At the r²SCAN+rVV10 level, a top Cu atom (originally bonded to 1 O) carrying 1 Cl and 2 py (the surface has 1 H on its O atoms; py = pyridine) on bare Cu2O(111) (1.24 nm² cell) (remark: another spin state is close in energy; crowded by its periodic images; its electronic state is in doubt) shows a Bader charge q of the copper atom of 0.58 e, a summed ligand Bader charge of -0.55 e, a distance the Cu atom is displaced outwards of 2.00 Å and a no. of Cu-surface bonds left of 0.